DFT results

Compound  Space group  Theory  Relative energy E_rel (reference: C2/c ordering) [meV per atom]
NiPd3Au3Al  C222  DFT-r2SCAN  -9.905